Simulation summary

MgBi₄O₈ in No. 2, hole-type charge carriers | HSE06 + SOC | peak τ-scaled power factor σS²/τ at room temperature: 13 ×10¹⁰ W/(m K² s) | peak τ-scaled power factor σS²/τ at 600 K: 26 ×10¹⁰ W/(m K² s) | peak τ-scaled power factor σS²/τ at 900 K: 32 ×10¹⁰ W/(m K² s)
Cd4ZnO5 in I4, holes | HSE06 + SOC | peak τ-scaled power factor σS²/τ at room temperature: 64 ×10¹⁰ W/(m K² s) | peak τ-scaled power factor σS²/τ at 600 K: 120 ×10¹⁰ W/(m K² s) | peak τ-scaled power factor σS²/τ at 900 K: 150 ×10¹⁰ W/(m K² s)
potassium closo-hexaborate in No. 225, electron carriers | HSE06 + SOC | maximum PF/τ at room temperature with a Seebeck coefficient of at least 100 μV/K in magnitude: 15 ×10¹⁰ W/(m K² s)
Ca₄P₂Se in No. 227, electron carriers | r2SCAN + SOC | peak τ-scaled power factor σS²/τ at room temperature: 2.8 ×10¹⁰ W/(m K² s) | peak τ-scaled power factor σS²/τ at 600 K: 7.6 ×10¹⁰ W/(m K² s) | peak τ-scaled power factor σS²/τ at 900 K: 13 ×10¹⁰ W/(m K² s)
lucabindiite (KAs₄O₆Cl), hole-type charge carriers | r2SCAN + SOC | peak τ-scaled power factor σS²/τ at room temperature: 25 ×10¹⁰ W/(m K² s) | peak τ-scaled power factor σS²/τ at 600 K: 38 ×10¹⁰ W/(m K² s) | peak τ-scaled power factor σS²/τ at 900 K: 42 ×10¹⁰ W/(m K² s)
TaLaSr₂O₆ in No. 14, electron carriers | r2SCAN + SOC | maximum PF/τ at room temperature with a Seebeck coefficient of at least 100 μV/K in magnitude: 5.2 ×10¹⁰ W/(m K² s)
ZnMg₃Se₄ in No. 215, electron carriers | r2SCAN + SOC | maximum PF/τ at 900 K with a Seebeck coefficient of at least 100 μV/K in magnitude: 9.1 ×10¹⁰ W/(m K² s)
HgCdSeS in R3m, holes | HSE06 + SOC | maximum PF/τ at room temperature with a Seebeck coefficient of at least 100 μV/K in magnitude: 4.7 ×10¹⁰ W/(m K² s)
Se in C2221, electrons | HSE06 + SOC | peak τ-scaled power factor σS²/τ at room temperature: 18 ×10¹⁰ W/(m K² s) | peak τ-scaled power factor σS²/τ at 600 K: 55 ×10¹⁰ W/(m K² s) | peak τ-scaled power factor σS²/τ at 900 K: 89 ×10¹⁰ W/(m K² s)
titanium monosulphide in No. 187, electron carriers | r2SCAN + SOC (remark: The undoped crystal's own electrons and holes change the coefficient by 10 μV/K or more up to 10²¹ per cm³ at 300 K, up to 10²¹ at 600 K and up to 10²¹ at 900 K, and the second set's often at heavier doping and lower temperature too. Those values, of which some even have their sign reversed, hang on the overlap, and on giving electrons and holes the same relaxation time. r2SCAN can close a real gap. HSE06 gives these bands no gap) | peak τ-scaled power factor σS²/τ at room temperature: 0.042 ×10¹⁰ W/(m K² s) | peak τ-scaled power factor σS²/τ at 600 K: 0.78 ×10¹⁰ W/(m K² s) | peak τ-scaled power factor σS²/τ at 900 K: 2.3 ×10¹⁰ W/(m K² s)
CrN2 in P-6m2, electrons | HSE06 + SOC | peak τ-scaled power factor σS²/τ at room temperature: 7.0 ×10¹⁰ W/(m K² s) | peak τ-scaled power factor σS²/τ at 600 K: 21 ×10¹⁰ W/(m K² s) | peak τ-scaled power factor σS²/τ at 900 K: 43 ×10¹⁰ W/(m K² s)
AlIn₃P₄ in No. 215, hole-type charge carriers | HSE06 + SOC | maximum PF/τ at room temperature with a Seebeck coefficient of at least 100 μV/K in magnitude: 17 ×10¹⁰ W/(m K² s)
Ag₅PO₄Se in No. 129, hole-type charge carriers | HSE06 + SOC | maximum PF/τ at room temperature with a Seebeck coefficient of at least 100 μV/K in magnitude: 15 ×10¹⁰ W/(m K² s)
TiCa₂O₄ in No. 70, electron carriers | r2SCAN + SOC | peak τ-scaled power factor σS²/τ at room temperature: 3.4 ×10¹⁰ W/(m K² s) | peak τ-scaled power factor σS²/τ at 600 K: 9.0 ×10¹⁰ W/(m K² s) | peak τ-scaled power factor σS²/τ at 900 K: 15 ×10¹⁰ W/(m K² s)
Ca2AlF7 in Pnma, electrons | HSE06 + SOC | peak τ-scaled power factor σS²/τ at room temperature: 3.2 ×10¹⁰ W/(m K² s) | peak τ-scaled power factor σS²/τ at 600 K: 8.9 ×10¹⁰ W/(m K² s) | peak τ-scaled power factor σS²/τ at 900 K: 16 ×10¹⁰ W/(m K² s)
celestine (strontium sulphate) in No. 62, electron carriers | r2SCAN + SOC | peak τ-scaled power factor σS²/τ at room temperature: 2.9 ×10¹⁰ W/(m K² s) | peak τ-scaled power factor σS²/τ at 600 K: 8.0 ×10¹⁰ W/(m K² s) | peak τ-scaled power factor σS²/τ at 900 K: 14 ×10¹⁰ W/(m K² s)
Lu(OH)2Cl in P21/m, holes | HSE06 + SOC | peak τ-scaled power factor σS²/τ at room temperature: 7.5 ×10¹⁰ W/(m K² s) | peak τ-scaled power factor σS²/τ at 600 K: 21 ×10¹⁰ W/(m K² s) | peak τ-scaled power factor σS²/τ at 900 K: 36 ×10¹⁰ W/(m K² s)
BaMg3Sn2 in C2/m, electrons | HSE06 + SOC | peak τ-scaled power factor σS²/τ at room temperature: 0.76 ×10¹⁰ W/(m K² s) | peak τ-scaled power factor σS²/τ at 600 K: 0.89 ×10¹⁰ W/(m K² s) | peak τ-scaled power factor σS²/τ at 900 K: 0.92 ×10¹⁰ W/(m K² s)
ZrGeTe4 in Cmc21, holes | HSE06 + SOC | maximum PF/τ at room temperature with a Seebeck coefficient of at least 100 μV/K in magnitude: 2.4 ×10¹⁰ W/(m K² s) | maximum PF/τ at 600 K with a Seebeck coefficient of at least 100 μV/K in magnitude: 13 ×10¹⁰ W/(m K² s)
bismuth metasilicate in No. 36, hole-type charge carriers | r2SCAN + SOC | peak τ-scaled power factor σS²/τ at room temperature: 7.5 ×10¹⁰ W/(m K² s) | peak τ-scaled power factor σS²/τ at 600 K: 17 ×10¹⁰ W/(m K² s) | peak τ-scaled power factor σS²/τ at 900 K: 23 ×10¹⁰ W/(m K² s)
RhSbP in No. 14, hole-type charge carriers | HSE06 + SOC | peak τ-scaled power factor σS²/τ at room temperature: 19 ×10¹⁰ W/(m K² s) | peak τ-scaled power factor σS²/τ at 600 K: 56 ×10¹⁰ W/(m K² s) | peak τ-scaled power factor σS²/τ at 900 K: 89 ×10¹⁰ W/(m K² s)
VAg₃Se₃S in No. 160, hole-type charge carriers | HSE06 + SOC | peak τ-scaled power factor σS²/τ at room temperature: 16 ×10¹⁰ W/(m K² s) | peak τ-scaled power factor σS²/τ at 600 K: 39 ×10¹⁰ W/(m K² s) | peak τ-scaled power factor σS²/τ at 900 K: 59 ×10¹⁰ W/(m K² s)
SrGeO3 in P-1, electrons | DFT-HSE06 | peak τ-scaled power factor σS²/τ at room temperature: 2.7 ×10¹⁰ W/(m K² s) | peak τ-scaled power factor σS²/τ at 600 K: 7.5 ×10¹⁰ W/(m K² s) | peak τ-scaled power factor σS²/τ at 900 K: 14 ×10¹⁰ W/(m K² s)
AlCdAsSe in No. 160, hole-type charge carriers | HSE06 + SOC | maximum PF/τ at room temperature with a Seebeck coefficient of at least 100 μV/K in magnitude: 5.7 ×10¹⁰ W/(m K² s) | maximum PF/τ at 600 K with a Seebeck coefficient of at least 100 μV/K in magnitude: 23 ×10¹⁰ W/(m K² s)
YSc(AsO4)2 in I-4m2, holes | r2SCAN + SOC | peak τ-scaled power factor σS²/τ at room temperature: 21 ×10¹⁰ W/(m K² s) | peak τ-scaled power factor σS²/τ at 600 K: 46 ×10¹⁰ W/(m K² s) | peak τ-scaled power factor σS²/τ at 900 K: 57 ×10¹⁰ W/(m K² s)
BaY2F8 in C2/m, electrons | HSE06 + SOC | maximum PF/τ at room temperature with a Seebeck coefficient of at least 100 μV/K in magnitude: 3.9 ×10¹⁰ W/(m K² s)
SrZrSe3 in Pnma, holes | r2SCAN + SOC (remark: The undoped crystal's own electrons and holes change the coefficient by 10 μV/K or more up to 10¹⁸ per cm³ at 600 K and up to 10¹⁹ at 900 K, and the second set's often at heavier doping and lower temperature too. Those values hang on the gap, and on giving electrons and holes the same relaxation time. r2SCAN usually makes a gap too narrow. HSE06 gives these bands a gap of 0.69 eV) | peak τ-scaled power factor σS²/τ at room temperature: 3.0 ×10¹⁰ W/(m K² s) | peak τ-scaled power factor σS²/τ at 600 K: 8.8 ×10¹⁰ W/(m K² s) | peak τ-scaled power factor σS²/τ at 900 K: 16 ×10¹⁰ W/(m K² s)
Sr₃PN in No. 221, hole-type charge carriers | r2SCAN + SOC (remark: The undoped crystal's own electrons and holes change the coefficient by 10 μV/K or more up to 10¹⁸ per cm³ at 900 K, and the second set's often at heavier doping and lower temperature too. Those values hang on the gap, and on giving electrons and holes the same relaxation time. r2SCAN usually makes a gap too narrow. HSE06 gives these bands a gap of 1.29 eV) | peak τ-scaled power factor σS²/τ at room temperature: 8.0 ×10¹⁰ W/(m K² s) | peak τ-scaled power factor σS²/τ at 600 K: 26 ×10¹⁰ W/(m K² s) | peak τ-scaled power factor σS²/τ at 900 K: 55 ×10¹⁰ W/(m K² s)
CsCl-type barium monotelluride, electron carriers | HSE06 + SOC | peak τ-scaled power factor σS²/τ at room temperature: 8.0 ×10¹⁰ W/(m K² s) | peak τ-scaled power factor σS²/τ at 600 K: 28 ×10¹⁰ W/(m K² s) | peak τ-scaled power factor σS²/τ at 900 K: 56 ×10¹⁰ W/(m K² s)
barium triselenide in No. 113, electron carriers | r2SCAN + SOC | peak τ-scaled power factor σS²/τ at room temperature: 12 ×10¹⁰ W/(m K² s) | peak τ-scaled power factor σS²/τ at 600 K: 32 ×10¹⁰ W/(m K² s) | peak τ-scaled power factor σS²/τ at 900 K: 50 ×10¹⁰ W/(m K² s)
barium diuranate in No. 141, electron carriers | r2SCAN + SOC (remark: The electrons are so heavy that they may hop rather than move in bands, which the calculation assumes) | peak τ-scaled power factor σS²/τ at room temperature: 7.8 ×10¹⁰ W/(m K² s) | peak τ-scaled power factor σS²/τ at 600 K: 8.1 ×10¹⁰ W/(m K² s) | peak τ-scaled power factor σS²/τ at 900 K: 6.8 ×10¹⁰ W/(m K² s)
CdZnSn2As4 in I-4, holes | HSE06 + SOC | maximum PF/τ at room temperature with a Seebeck coefficient of at least 100 μV/K in magnitude: 5.6 ×10¹⁰ W/(m K² s) | maximum PF/τ at 600 K with a Seebeck coefficient of at least 100 μV/K in magnitude: 26 ×10¹⁰ W/(m K² s)